Computed values

Crystal  Space group  System  Method  Remark  Result
Al$_{4}$TeSe$_{2}$S  P3m1  (0001) plane strained biaxially by +1.5%  GW (G0W0@PBE)  -  calculated smallest direct gap 2.359 eV
spinel cadmium thioaluminate  Fd$\bar{3}$m  -  WC  -  energy of formation -1.02 eV per atom
Ga5P4As  R3m  -0.8% uniaxial strain along [1-100]  DFT (PBEsol)  -  mean transverse strain 0.186 %
K$_{2}$AuAlI$_{6}$  P4/mmm  under 2 GPa  DFT (PBE)  -  lattice constant a 5.632 Å; lattice constant c 11.48 Å; density 4.847 g/cm³; mean distance to the nearest neighbour 2.994 Å; shortest distance from Al to its first shell of neighbours 2.691 Å; longest distance from Al to its first shell of neighbours 2.816 Å
TaNb$_{4}$N$_{5}$  R$\bar{3}$m  -  PET-OMAD-S (machine-learned potential)  without LO-TO splitting  top optical phonon 606 cm⁻¹
In$_{2}$GaN$_{3}$  Imm2  -  HSEsol  -  calculated band gap 1.02 eV
Hg$_{8}$SeS$_{4}$Te$_{3}$  Cmm2  using the In$_{8}$SeS$_{4}$Te$_{3}$ cell parameters  DFT (PBEsol)  -  density of states within about 0.4 eV of the Fermi level 0.462 states/eV per atom
ScTaIn$_{2}$As$_{2}$  F222  (001) plane strained biaxially by +2.25%  PBEsol+SOC  -  density of states within about 0.2 eV of the Fermi level 0.497 states/eV per atom